Computed values

| crystal | symmetry | case | theory | remark | result |
|---|---|---|---|---|---|
| ordered AlSb₀.₅As₀.₅ | P-4m2 | Zn interstitial, alloy with an ordered atomic arrangement | HSE06 | a further charge may be stable; a lower state may be missing; this method missed its lab check | most positive thermodynamically stable charge state 2 e; minimum stable charge state 0.00 e |
| tausonite (TiSrO₃) | - | As replacing O | DD-RSH-CAM | this method missed its lab check | most positive thermodynamically stable charge state 7 e |
| In3AlAs4 | P-43m | Ag on In's site, an ordered alloy | DD-RSH-CAM | - | most positive thermodynamically stable charge state 0.00 e; minimum stable charge state -2 e |
| rutile GeO₂ | P4₂/mnm | Ru replacing Ge | r²SCAN with HSE06 band edges | a further charge may be stable | most positive thermodynamically stable charge state 2 e; minimum stable charge state -1 e |
| ordered Ga₀.₇₅Al₀.₂₅P | P-43m | Zn replacing Al, alloy with an ordered atomic arrangement | HSE06 | not checked against measurements | most positive thermodynamically stable charge state 0.00 e; minimum stable charge state -1 e |